CsKNp2O7 [No. 123] by r2SCAN -> volume 18 Å³/atom
FeCo3Ga2 [P-3m1] by r2SCAN -> volume 12 Å³/atom